Crystal	System	Method	Remark	Reaction energy (electronic) [eV]	ΔG_rxn (200 °C, each gas at 1 bar) [eV]	ΔG_rxn (300 °C, each gas at 1 bar) [eV]	ΔG_rxn (400 °C, each gas at 1 bar) [eV]
the reaction MoO2Cl2(g) + 3 CH3OH(g) → Mo(s) + 3 HCHO(g) + 2 HCl(g) + 2 H2O(g)	-	r2SCAN+rVV10//rev-vdW-DF2	this method missed its lab check, putting depositions too far uphill	4.31	1.96	1.56	1.16
the reaction Ru(C6H6)(tmm)(g) + 10/3 HCHO(g) → Ru(s) + 5 C2H2(g) + 10/3 CO(g) + 13/3 H2(g)	tmm: trimethylenemethane	RPBE//rev-vdW-DF2	this method missed its lab check, putting depositions too far uphill	10.45	3.33	2.10	0.85
reaction Rh(CH2CHCHCH2)Cp(g) + 47/2 O3(g) → Rh(s) + 9 CO2(g) + 47/2 O2(g) + 11/2 H2O(g)	-	rev-vdW-DF2	this method missed its lab check, putting depositions too far uphill	-80.89	-89.71	-91.66	-93.55